Crystal & Symmetry & Case & Functional & Remark & Result \\
\hline
La1 O2 & Fm-3m & - & AM05 & doubtful: the cell is unstable against strain in DFT & shear modulus (VRH average) 21.36 GPa; Young's modulus E in the Hill approximation 60.53 GPa; elastic modulus C11 127.0 GPa; elastic modulus C12 118.4 GPa; elastic modulus C44 52.21 GPa; Poisson's ratio (Voigt–Reuss–Hill average) 0.417 \\
C10H16N2O3S4 & C2/c & - & r2SCAN+rVV10 & - & theoretical band gap E_g 3.06 eV \\
VRuCoNi & Pmmm & - & LDA (VWN) & - & near-Fermi-level density of states (DOS, window half-width ≈ 0.2 eV) 1.006 states/eV per atom; average Fermi velocity 2.703 10⁵ m/s; spin polarization around the Fermi energy 5.14 %; largest single-site spin moment (m_max) 0.354 μB \\
Bi1 O6 Pb2 Sc1 & R-3 & uniaxial strain ∥ [0001]: +1.5%, transverse dimensions constant & PBEsol & - & effective mass of electrons 0.55 m_e \\
Al1 In1 O3 & R3c & - & SCAN & - & orientationally averaged effective hole mass (harmonic average) 2.656 m_e \\
NiBiF5 & C2/c & spins parallel & HSE06 & - & net magnetic moment μ 0.29 μB per atom \\
Ba1 K1 P1 & F-43m & - & PET-MAD-S 1.6+D3(BJ) (machine-learned potential) & - & longitudinal acoustic velocity (polycrystalline average) 3.695 km/s; transverse elastic wave velocity in the polycrystal 1.956 km/s; θ_D^el 197.0 K \\
Ag2 Rb2 Se4 Zr1 & C222 & at 4 GPa & PBEsol & - & effective mass of electrons 0.47 m_e \\
Mo3 Zr4 & C2/m & - & EAM (force field) & without LO-TO splitting & highest Γ-point phonon frequency 243 cm-1 \\
Al1 C1 Mn1 Ni2 & P4/mmm & - & PET-OMat-S (machine-learned potential) & - & elastic modulus C44 102.4 GPa; Poisson's ratio (Voigt–Reuss–Hill average) 0.292; longitudinal acoustic velocity (polycrystalline average) 7.454 km/s; transverse elastic wave velocity in the polycrystal 4.040 km/s; θ_D^el 609.7 K \\
Co1 S2 Zn1 & P-4m2 & - & rVV10 & - & effective mass of electrons 2.28 m_e \\
K2 Pd1 S2 & Cmc21 & - & revPBE0 & - & theoretical band gap E_g 3.08 eV \\